Simulation summary

compound & space group & case & functional & calculated band gap [eV] & experiment \\
\hline
rock-salt TiN & Fm-3m & - & GW (G₀W₀@PBEsol) & 0.00 & band gap 0 eV (rock-salt (B1), a metal, no gap) \\
SrMg$_3$S$_4$ & P4/mmm & - & r²SCAN+D3(BJ) & 2.91 & - \\
SiCl$_3$ & R$\bar{3}$ & at 2 GPa & RS-DDH & 7.70 & - \\
CsPbIrH$_6$ & P3m1 & - & optB88-vdW & 2.04 & - \\